Computed values

compound & symmetry & system & functional & remark & result \\
\hline
ordered W$_{0.5}$Mo$_{0.5}$S$_{0.5}$Te$_{1.5}$ & Imm2 & -2% biaxial strain in the (010) plane & LDA & - & mean atomic volume 22.1 Å³ per atom \\
hafnium mononitride & P6$_3$/mmc & started as NiAs type & r2SCAN+rVV10 & doubtful: it includes the strain energy of another functional's geometry & total energy with respect to the P63/mmc structure 347.6 meV atom⁻¹ \\